When In-substituted Pbca HfO2 (antipolar orthorhombic), In/(all cations) = 6.25%, compensating O vacancy site fraction = 1.56% (Hf30In2O63 SQS supercell, one configuration, matched to the polar phase's (001) plane at 0% biaxial strain, own lowest-energy orientation) is calculated with HSE06 on r²SCAN+rVV10 geometries (remark: not checked against measurements), the calculated bandgap (counting any defect levels) is 5.30 eV.